{"formula": "Langmuir–Hinshelwood step Ta(CH3)* + H* → Ta* + CH4* on Si-terminated TaSi2(10-12)", "xc": "harmonic transition-state theory on RPBE//rev-vdW-DF2", "remark": "the saddle is only one stage's, and another may be higher; DFT didn't follow the whole path", "log10 of the forward rate constant in s⁻¹ (200 °C, per site at unit coverages)": 2.6, "log10 of the forward rate constant in s⁻¹ (300 °C, per site at unit coverages)": 4.4, "log10 of the forward rate constant in s⁻¹ (400 °C, per site at unit coverages)": 5.7, "log10 of the backward rate constant in s⁻¹ (300 °C, per site at unit coverages)": 7.9}
{"formula": "formation of CH3* and an adsorbed nitrogen atom from CH3N* on silicon-terminated C49-type TiSi2(021) (Miller indices for a < c < b)", "xc": "harmonic transition-state theory on rev-vdW-DF2", "remark": "this method missed its lab check on barriers", "log10 of the forward rate constant in s⁻¹ (200 °C)": -4.5, "log10 of the forward rate constant in s⁻¹ (300 °C)": -1.1, "log10 of the forward rate constant in s⁻¹ (400 °C)": 1.2, "log10 of the backward rate constant in s⁻¹ (300 °C, per site at unit coverages)": -8.5}
{"formula": "Mo(CH3NCH2)(ads) → Mo(ads) + CH3NCH2(ads) on Mo(111)", "xc": "harmonic transition-state theory on rev-vdW-DF2", "remark": "this method missed its lab check on barriers", "log10 of the forward rate constant in s⁻¹ (200 °C)": 6.1, "log10 of the forward rate constant in s⁻¹ (300 °C)": 7.4, "log10 of the forward rate constant in s⁻¹ (400 °C)": 8.3, "log10 of the backward rate constant in s⁻¹ (300 °C, per site at unit coverages)": 6.8}
{"formula": "decomposition of surface-bound CH3C(CH3)(O)N to surface-bound CH3C(CH3)N and oxygen adatom on Cu(111)", "xc": "harmonic transition-state theory on optB88-vdW//rev-vdW-DF2", "remark": "the same calculation in rev-vdW-DF2 missed its lab check on barriers", "log10 of the forward rate constant in s⁻¹ (200 °C)": 11.5, "log10 of the forward rate constant in s⁻¹ (300 °C)": 11.9, "log10 of the forward rate constant in s⁻¹ (400 °C)": 12.1, "log10 of the backward rate constant in s⁻¹ (300 °C, per site at unit coverages)": 4.7}
{"formula": "the reaction Ta(CH3O)3* → Ta(CH3O)2* + CH3O* on Al-terminated Al3Ta(110)", "xc": "harmonic transition-state theory on RPBE//rev-vdW-DF2", "log10 of the forward rate constant in s⁻¹ (200 °C)": 6.7, "log10 of the forward rate constant in s⁻¹ (300 °C)": 7.9, "log10 of the forward rate constant in s⁻¹ (400 °C)": 8.7, "log10 of the backward rate constant in s⁻¹ (300 °C, per site at unit coverages)": 7.3}
{"formula": "surface reaction CHCHCHC* → CCHCHC* + H* on the Al-terminated γ-TiAl(110) surface", "xc": "harmonic transition-state theory on rev-vdW-DF2", "remark": "this method missed its lab check on barriers", "log10 of the forward rate constant in s⁻¹ (200 °C)": 8.1, "log10 of the forward rate constant in s⁻¹ (300 °C)": 9.0, "log10 of the forward rate constant in s⁻¹ (400 °C)": 9.7, "log10 of the backward rate constant in s⁻¹ (300 °C, per site at unit coverages)": 5.1}
{"formula": "the reaction C2H4* → 2 CH2* on Rh(111)", "xc": "harmonic transition-state theory on rev-vdW-DF2", "remark": "this method missed its lab check on barriers", "log10 of the forward rate constant in s⁻¹ (200 °C)": 0.4, "log10 of the forward rate constant in s⁻¹ (300 °C)": 2.6, "log10 of the forward rate constant in s⁻¹ (400 °C)": 4.1, "log10 of the backward rate constant in s⁻¹ (300 °C, per site at unit coverages)": 3.4, "log10 of the reaction probability per collision from the gas (300 °C)": -2.9}
{"formula": "the reaction PH2* → PH* + H* on Ni/Si-terminated NiSi(111)", "xc": "harmonic transition-state theory on rev-vdW-DF2", "remark": "this method missed its lab check on barriers; the surface itself rearranges", "log10 of the forward rate constant in s⁻¹ (200 °C)": 10.4, "log10 of the forward rate constant in s⁻¹ (300 °C)": 10.8, "log10 of the forward rate constant in s⁻¹ (400 °C)": 11.0, "log10 of the backward rate constant in s⁻¹ (300 °C, per site at unit coverages)": 6.1}